compound, symmetry, case, method, remark, result
wurtzite AlN with 33.3% Sc on the cation sublattice, -, "(0001) film at -2% biaxial strain, one quasi-random Al32Sc16N48 cell", r2SCAN+rVV10, not checked against measurements, static permittivity perpendicular to c (at fixed strain) 9.23; static permittivity along c (at fixed strain) 11.62
fluorine interstitial (F_i) in a-In-Ga-Zn-O with In:Ga:Zn = 1:4:1, -, "at a site where it rests at charge -1 as a fluoride ion, with F bonded to Ga at 2.06 Å, In at 2.14 Å, Fermi level at the conduction band minimum, against ½F2", DFT (r2SCAN), a learned potential made the glass; not checked against measurements; one site in one model, formation energy (charge -1) -3.32 eV
beta-Si3N4, P63/m, "B on Si's site next to P on Si's site, charge +1, spin 1/2, about C1 symmetry", r2SCAN on HSE06 geometries, -, net spin on all the B atoms -0.01 electrons; net spin on all the N atoms 1.02 electrons; net spin on all the P atoms 0.00 electrons; net spin on all the Si atoms -0.01 electrons
non-crystalline In–Ga–Zn oxide with [In]:[Ga]:[Zn] = 5:1:6, -, "In atom (bonded to 5 O; 3.82 Å from the defect) at an O vacancy (charge +2; the missing O was bonded to 2 In and 2 Zn; nearest metals Zn at 1.9 Å, In at 2.2 Å, In at 2.3 Å, Zn at 2.6 Å and Ga at 3.2 Å)", DFT (r2SCAN), "such values missed their lab check, which had only other elements; a learned potential made the glass", quadrupole coupling C_Q of ¹¹⁵In 287 MHz; field-gradient asymmetry η 0.49
pair of neutral Si and Hf atoms in vacuum, -, "lowest electronic state found, spin-unrestricted", scalar-relativistic LDA, unlike r2SCAN's, net number of unpaired spins (0.5 Å apart) 2; net number of unpaired spins (1.3 Å apart) 0.00; net number of unpaired spins (1.6 Å apart) 0.00
gas-phase ion-pair formation e⁻ + SnCl(NMe2) → SnCl⁺ + NMe2⁻ + e⁻, -, -, PBE0-D3(BJ)//ωB97X-D3(BJ), not checked against measurements, thermochemical threshold energy at 0 K 9.47 eV
amorphous SiO2 with 4.1 OH per nm², -, "reaction [C2H3O2]* + Ru(tmm)(CO)3 → [C2H3O2]Ru(tmm)(CO)2* + CO (Ru(tmm)(CO)3 = tricarbonyl(trimethylenemethane)ruthenium) at a full inhibitor layer of acetic acid (bound by AcOH + OH* → C2H3O2* + H2O; 3.4 per nm²), less one molecule per cell,, 1.45 nm² cell, gas at 10 Pa", transition-state theory on r2SCAN+rVV10, not checked against measurements; an unconfirmed saddle; one patch of a glass that a learned potential made; the slab has a lower form; with estimated vibrations, "log10 of the net rate per site in s⁻¹, ignoring competing reactions (150 °C) -17.0; log10 of the net rate per site in s⁻¹, ignoring competing reactions (250 °C) -13.9; log10 of the net rate per site in s⁻¹, ignoring competing reactions (350 °C) -11.9"
fourth transition state in the aqueous cleavage of the Si-N bond of Si(NH2)3-NHSiH3 (a cluster model of silicon nitride) by acid hydrolysis with H3O⁺, -, "3 further explicit waters, etchant at 1 mol/L, associative path; at this point: 3 H transfers", ωB97M-V/SMD//B3LYP-D4, -, Si-N Wiberg bond order (bond to the leaving group) 0.69; intrinsic atomic orbital charge on the central Si 1.72 e; intrinsic atomic orbital charge on the leaving N -1.19 e
clean (110) surface of molybdenum, -, "C atom (bonded to H, 2 C and Co; one of 5 alike) of intact adsorbed CoCp2, coverage 0.89 per nm²", PBEsol ΔSCF on r2SCAN+rVV10 geometries, "its lab check passed, but had no case like this; partly dissociated, with a bond stretched by over 18%", "core-level C 1s binding energy (from the Fermi level, calibrated to one measured line) 284.45 eV"
bare Rh(111), -, "surface Rh atom (bonded to 9 Rh, and to C of the adsorbate; 0.2 Å above the adsorbate-free surface's top heavy atom; one of 2 alike) beside intact adsorbed aniline, coverage 1.01 per nm²", r2SCAN on r2SCAN+rVV10 geometries, -, "Bader charge of Rh (ground state) 0.03 e; Bader charge of Rh (with the core hole, counting its charge) -0.09 e; range of the initial-state Rh 3d5/2 shifts over the like atoms (highest less lowest) 0.08 eV"
pair of neutral Na and Cr atoms in vacuum, -, "lowest electronic state found, relative to the separate atoms", scalar-relativistic Hartree-Fock, not checked against measurements, interaction energy (0.45 Å apart) 773.1 eV; interaction energy (0.5 Å apart) 559.3 eV; interaction energy (0.6 Å apart) 316.4 eV; interaction energy (0.7 Å apart) 197.8 eV; interaction energy (0.8 Å apart) 133.7 eV; interaction energy (0.9 Å apart) 91.39 eV
zinc-blende GaAs, F-43m, "vacancy of As next to interstitial H, in its lowest form at each charge", hybrid DFT (HSE06), -, "relaxation volume (charge 0) -9.1 Å³; slope of the formation energy with tensile biaxial strain in the (001) plane (charge 0, minimum over orientations) -7 meV/%; slope of the formation energy with tensile biaxial strain in the (001) plane (charge 0, maximum over orientations) 156 meV/%; slope of the formation energy with tensile strain under uniaxial stress along [110] (charge 0, minimum over orientations) -23 meV/%; slope of the formation energy with tensile strain under uniaxial stress along [110] (charge 0, maximum over orientations) 137 meV/%"
"RuAl (CsCl prototype), Σ3 (112)[1-10] symmetric tilt grain boundary, Ti on Al site", -, one solute atom per 0.87 nm², RPBE, not checked against measurements, segregation energy from a substitutional site in bulk RuAl (negative if bound) (most stable site) -0.10 eV
non-crystalline In–Ga–Zn oxide with [In]:[Ga]:[Zn] = 3:2:1, -, "O atom (neighbours Ga at 1.80 Å (which has 4 O), Ga at 1.84 Å (3 O), Zn at 1.97 Å (4 O); 3.05 Å from the defect) at an O vacancy (charge +1; the missing O was bonded to 1 In, 1 Ga and 1 Zn; nearest metals Ga at 1.9 Å, Zn at 2.5 Å, In at 2.6 Å, In at 3.1 Å and Ga at 3.4 Å)", DFT (r2SCAN), a learned potential made the glass; it may ionize in a larger cell; this form is never the stable one in HSE06, net s spin on the atom (in its PAW sphere) 0.005 electrons; net p spin on the atom (in its PAW sphere) 0.038 electrons
CH2NC on the Ni/Si-terminated (111) surface of NiSi, -, -, rev-vdW-DF2, this method missed its lab check, "formation energy (against CH4(g), NH3(g) and H2(g)) 2.66 eV"
the gas-phase dissociative electron attachment e⁻ + MoO(OMe) → Mo(OMe) + O⁻, -, -, ωB97M-V//ωB97X-D3(BJ), "not checked against measurements; unsure, as CCSD(T) disagrees", thermochemical threshold energy at 0 K 5.14 eV
"h-BN-like Ga0.75Sc0.25N with 8.33% In substitution on the cation sublattice, layers constrained to be planar", -, "stress-free, one quasi-random Ga32Sc12In4N48 cell", r2SCAN+rVV10, not checked against measurements, energy relative to the wurtzite phase 259.5 meV per formula unit
bare tungsten(110), -, "tricarbonyl(1,3-cyclohexadiene)ruthenium adsorbed, 1.13 nm² cell", transition-state theory on r2SCAN+rVV10, -, Arrhenius activation energy of molecular desorption (250 °C) 5.79 eV; log10 of the prefactor of molecular desorption in s⁻¹ (250 °C) 21.6; log10 of the rate constant of molecular desorption in s⁻¹ (150 °C) -47.3; log10 of the rate constant of molecular desorption in s⁻¹ (250 °C) -34.1; log10 of the rate constant of molecular desorption in s⁻¹ (350 °C) -25.2; log10 of the rate constant of molecular desorption in s⁻¹ (450 °C) -18.8
(111) face of bare copper, -, "ordered monolayer of the phosphonic acid C12H24F3O3P (R-PO(OH)2 → RPO3H* + ½ H2, R = 12,12,12-trifluorododecyl), 3.04 molecules per nm², 1 per cell", rev-vdW-DF2, not checked against measurements, "reaction energy per molecule (from the uncoated surface and the gas, negative if favourable) -2.20 eV; reaction energy per area (from the uncoated surface and the gas, negative if favourable) -6.7 eV/nm²; work function of the uncoated surface 5.09 eV"
aqueous Sc-O scission with the HF/H3O⁺ pair as the etchant (Sc(OH)F(H2O)-OSc(OH)2(H2O) cluster for Sc2O3), -, "3 further explicit waters, etchant at 1 mol/L, its parts already together, a path on which the metal first binds the new group", LC-ωPBE-D3(BJ)/SMD//B3LYP-D4, "this method missed its lab check; the metal has fewer neighbors than in many solids, so may react far more easily than its film; the metal may hold too few waters; ωB97M-V's barriers on metals are below measured ones; forms with a further bridge, which can be much lower, were left out", "Gibbs energy barrier at 25 °C (largest rise from the reactants or any minimum reached first) 47.6 kJ/mol; log10 of the Eyring rate per bond in s⁻¹ (25 °C, 1 mol/L of preassociated etchant) 4.4"
bare α-Al2O3(0001) slab, -, "ordered monolayer of the sulfonic acid C8H18O3S (R-SO3H → RSO3* + H*, R = octyl, H* on a surface anion)", r2SCAN+rVV10 on rev-vdW-DF2 geometries, this kind of calculation missed its lab check, "packing density with the lowest energy per molecule (out of 2.56, 3.41 and 5.11) 3.41 molecules/nm²"
Au substituting for Se in free-standing monolayer 2H-MoSe2, -, -, r2SCAN+rVV10 + SOC, such values missed their lab check, transition level above valence band (+1/0) 0.43 eV; transition level below conduction band (+1/0) 1.03 eV; transition level relative to the vacuum level (+1/0) -5.05 eV; transition level above valence band (0/-1) 1.27 eV; transition level below conduction band (0/-1) 0.20 eV; transition level relative to the vacuum level (0/-1) -4.21 eV
otherwise hydrogen-covered silicon (001)-(2×1) surface, -, "reaction SiHCl* → Si* + HCl(g) (elimination from an adsorbed fragment; the group's Cl leaves with one of its own H atoms) bridging the two atoms of one dimer (Si and Si), 2.36 nm² cell", transition-state theory on HSE06-D3(BJ)//r2SCAN+rVV10 with a ωB97M-V cluster correction, not checked against measurements, log10 of the rate constant of crossing the barrier in s⁻¹ (400 °C) -6.2; log10 of the rate constant of crossing the barrier in s⁻¹ (600 °C) -1.6; log10 of the rate constant of crossing the barrier in s⁻¹ (800 °C) 1.3; log10 of the rate constant of crossing the barrier in s⁻¹ (1000 °C) 3.3
"aqueous cleavage of the In-O bond of In(OH)2(H2O)-OZn(OH)(H2O)2 (a cluster model of an oxide of In, Ga, Zn or Sn, such as IGZO or ITO) by HF with H3O⁺", -, "3 further explicit waters, etchant at 1 mol/L, its parts already together, a path on which the metal first binds the new group", ωB97M-V/SMD//B3LYP-D4, "this method missed its lab check; the change with temperature is unreliable; the metal has fewer neighbors than in many solids, so may react far more easily than its film; the metal may hold too few waters; ωB97M-V's barriers on metals are below measured ones; forms with a further bridge, which can be much lower, were left out", "Gibbs energy barrier at 80 °C (largest rise from the reactants or any minimum reached first) 45.6 kJ/mol; log10 of the Eyring rate per bond in s⁻¹ (80 °C, 1 mol/L of preassociated etchant) 6.1"